DFT results

gaseous ScH(iPr)2⁻, doublet, rearranged, anion of: hydridodiisopropylscandium
functional: ωB97X-D3(BJ)
Hirshfeld charge on the Sc atom: 0.08 e
Hirshfeld spin population on the Sc atom: 0.90